Simulation summary

orthorhombic Li₂TaNbO₆ [Amm2] (+1.5% biaxial strain parallel to (100)) was studied in GW (G0W0@PBEsol), where its calculated E_gap equals 5.75 eV.
Within PET-OMat-S (machine-learned potential), GeSc2Se2Te2 [I-4m2] is found to have a V/N of 26.5 Å³ per atom.
cubic Mg₄HfSiO₈ [F4̄3m] was studied in DFT (LDA), where its K_0 equals 167 GPa.
Within DFT-PBE, orthorhombic Mo₂Pt₃Pd [Pmm2] is found to have a DOS near E_F (about ±0.2 eV) of 0.621 states/eV per atom.
Within DFT (LDA), trigonal TiNb₂N₃ [P3̄m1] is found to have a V/N of 10.1 Å³ per atom.
PbSi7C8 [P3m1] was studied in MACE-MPA-0 (machine-learned potential), where its V/N equals 11.5 Å³ per atom.
Within DFT-PBEsol, trigonal Ga₂PAs [P3m1] (P3m1 site ordering, fraction of unlike pairs = 17%) is found to have a V/N of 21.3 Å³ per atom.
Fe4Co4CN [P4/mmm] was studied in DFT (r2SCAN) (remark: doubtful: it includes the strain energy of another functional's geometry), where its ΔE_f equals 0.11 eV/atom.
ZrTi3S8 [C222] was studied in GFN1-xTB (tight binding), where its softest optical mode frequency at q = 0 (negative if unstable) equals -39.05 cm^-1.
orthorhombic SnGe₇ [Pmm2] (-1.6% biaxial strain parallel to (001)) was studied in PET-OMat-S (machine-learned potential), where its V/N equals 24.9 Å³ per atom.
Within DFT-PBEsol, HgZn2Sn [F-43m] (at 1 GPa) is found to have a lattice parameter along the a axis of 6.835 Å, a density ρ of 9.362 g/cc, an average nearest-neighbor distance ⟨d_NN⟩ of 2.960 Å, a d_min(Zn–first shell) of 2.960 Å, a longest center-to-vertex distance in the Zn coordination polyhedron of 2.960 Å and a volumetric strain of -1.555 %.
Within DFT-PBE, monoclinic Cd₂MgZnTe₄ [C2] is found to have a V/N of 34.0 Å³ per atom.
trigonal Sn₄GeS₅Se₅ [P3m1] (-3% uniaxial deformation along [112̄0], cell otherwise fixed) was studied in PBE+D3(BJ), where its strain energy per atom equals 8.041 meV per atom and its uniaxial stress (tension positive) equals -3.723 GPa.
Within DFT-PBE, rhombohedral In₇P₄As₃ [R3m] is found to have a lattice parameter along the a axis of 4.283 Å, a unit cell dimension c of 73.45 Å, a density ρ of 4.920 g/cc and an average nearest-neighbor distance ⟨d_NN⟩ of 2.602 Å.
Within DFT-PBEsol, orthorhombic Si₃GeSn₂ [Imm2] is found to have a longest center-to-vertex distance in the Si coordination polyhedron of 2.568 Å.
Within DFT-PBE, W3NbS7Se [P3m1] is found to have a DOS near E_F (about ±0.4 eV) of 0.190 states/eV per atom.
Within DFT (r2SCAN), berlinite (aluminum orthophosphate) [P3₁21] (remark: doubtful) is found to have an average nearest-neighbor distance ⟨d_NN⟩ of 1.560 Å.
Within EAM (force field), AuAg [P4/mmm] is found to have a K_0 of 137 GPa.
Within DFT-PBE, delta-dinickel silicide is found to have a DOS near E_F (about ±0.4 eV) of 0.420 states/eV per atom.
Within DFT-PBE, trigonal W₃TiS₆Se₂ [P3m1] is found to have a calculated E_gap of 0.00 eV.
trigonal NbMoS₃Se [P3m1] was studied in MACE-MPA-0 (machine-learned potential) (remark: doubtful: it includes the strain energy of another functional's geometry), where its ΔE_f equals -0.86 eV/atom.
Within DFT-PBE, Li16Ta2N8O [R-3] (-1.5% biaxial strain in the (0001) plane) is found to have a V/N of 9.6 Å³ per atom.
triclinic Pb₄AsTe₂Br [P1] (P1 ordered phase) was studied in DFT-PBE, where its ΔE_f equals -0.42 eV/atom.
Within DFT-PBEsol, LiPtAgGa [F-43m] is found to have a DOS near E_F (about ±0.2 eV) of 0.323 states/eV per atom and an average Fermi velocity of 10.01 10⁵ m/s.
calcite-type iron(III) borate (ferromagnetic configuration) was studied in HSE03, where its net magnetic moment μ equals 1.00 μB per atom.
Within DFT-PBE, rhombohedral HfNbO₄ [R3̄m] is found to have a DOS near E_F (about ±0.2 eV) of 1.009 states/eV per atom.
orthorhombic Hf₃SiO₄ [Imm2] was studied in DFT-PBE, where its V/N equals 12.8 Å³ per atom.
Within DFT-PBE, rhombohedral VWN₂ [R3̄m] (P = 20 GPa) (remark: doubtful) is found to have a volumetric strain of -5.164 %.
Within PET-OMat-S (machine-learned potential), tetragonal CoPt₂Si₆ [I4/mmm] is found to have an elastic modulus C44 of 14.62 GPa.
orthorhombic SrSc₂HfO₆ [Imm2] was studied in r²SCAN+rVV10, where its V/N equals 12.6 Å³ per atom.
monoclinic ZrGeSiO₆ [P2] was studied in DFT-PBEsol, where its effective mass of electrons equals 0.84 mₑ.
BiRuO3 [R3c] was studied in MACE-MPA-0 (machine-learned potential), where its elastic modulus C44 equals 48.19 GPa, its Voigt-Reuss-Hill Poisson ratio ν_VRH equals 0.366, its longitudinal wave velocity of the polycrystalline aggregate equals 4.297 km/s, its polycrystalline shear wave velocity equals 1.977 km/s and its elastic Debye temperature θ_D equals 283.6 K.